Calculated properties

CH2-bridged OSG (SiCOH) with CH2 at 25% of the bridging sites (modeled as Si32C16O48H32), reaction Si-C + CH3OH → Si-OCH3 + H-C of one molecule with one Si-C bond, one representative site, d(Si–C) = 1.85 Å, attacked Si bound to 2 O + 2 C, leaving C to 2 H + 2 Si, ∠Si–C–X = 109°, 109°, 110°; transition-state theory on r²SCAN+rVV10 (remark: not checked against measurements; the glass is a bond-switching model; may be several orders of magnitude too high; no tunnelling or back reaction); log10 of the rate constant in s⁻¹ from the pre-reaction complex at 25 °C: -19.3; log10 of the rate in s⁻¹, normalized per bond, at the equilibrium gas loading for 1 bar and 25 °C: -26.4
interstitial H in amorphous In-Ta oxide (In:Ta = 5:1), charge -1, with H bonded to In at 1.83 Å, Ta at 1.95 Å, and 2.27 Å from the nearest O; DFT-r2SCAN (remark: a learned potential made the glass; this method's wavenumbers just missed their lab check); highest H vibrational frequency in the harmonic approximation: 1648 cm-1; QB(H): -0.44 e
O vacancy with added H near the amorphous ZrO2/amorphous Al2O3 interface, distance from interface 1 into the amorphous Al2O3: 1.9 Å; DFT-HSE06 (remark: one site in one model; one charge is only metastable; the passivant doesn't stay bonded at the defect; includes a wider rearrangement of the stack; this method missed its lab check); thermodynamic charge-state transition energy (+3/+2) measured from the valence band top of amorphous ZrO2: 5.37 eV
amorphous indium gallium zinc oxide with an atomic ratio of In:Ga:Zn = 10:1:1, O vacancy (charge +2); DFT-r2SCAN (remark: not checked against measurements; a learned potential made the glass; without the cell's charged background, about 0.2 eV higher per unit of positive charge; with the core hole its sign may differ; some sites aren't minima in HSE06; some sites include a lasting rearrangement of the glass); initial-state O 1s core-level shift (CLS) in binding energy versus the same atoms in the pristine host, averaged first over O within a 4 Å radius of the defect and then over 33 defect sites: 0.15 eV; initial-state ΔEB(O 1s) (mean for the defect's O neighbors within 4 Å, referenced to the same atoms in the defect-free cell, lowest of 33 sites): -0.07 eV; defect-induced change in the average initial-state 1s binding energy of the same oxygen atoms within 4 Å of the defect (maximum across 33 sites): 0.41 eV